{"formula": "gas-phase conversion of Sn(CH3)4 to Sn(NH2NH)(CH3)3 via protonolysis by N2H4 with release of CH4", "xc": "CCSD(T)//ωB97X-D3(BJ)", "heat of reaction ΔH at 298 K [kJ/mol]": -23.7}
{"formula": "TiSi2", "sg": "Cmcm", "case": "He trapped at a vacancy of Ti, He next to 10 Si", "xc": "PBEsol on rescaled r2SCAN geometries", "remark": "not checked against measurements", "interstitial He–vacancy binding energy without zero-point correction (positive = attractive) [eV]": 2.78, "He–vacancy binding energy (relative to interstitial He, positive for attraction, with r2SCAN ZPE correction) [eV]": 2.82}
{"formula": "wurtzite ZnO", "sg": "P63mc", "case": "Mn on Zn's site, neutral, 5 unpaired electrons", "xc": "r2SCAN meta-GGA", "Mn-O bond length (3 nearest O atoms) [angstrom]": 2.03, "stretching force constant between manganese and each of its 3 nearest oxygen atoms [eV/Å²]": 6.3, "Mn–O distance (4th nearest O atom) [angstrom]": 2.04, "spring constant along the line from manganese to the 4th closest oxygen atom [eV/Å²]": 5.7}
{"formula": "W(110) + 0.5 ML O (2×1, 3-fold hollow) + 21.2 F(ads) per nm²", "case": "reaction 1/2 F2(g) → F(surface), 1.13 nm² supercell", "xc": "rev-vdW-DF2//r2SCAN+rVV10", "remark": "r2SCAN+rVV10 missed its lab check; a rebuilt layer, which a real surface needn't reach", "coverage-averaged reaction energy, 0 → this coverage [eV]": -3.26, "average ΔE of reaction over the coverage range from 14.1 per nm² to the present coverage [eV]": -2.95}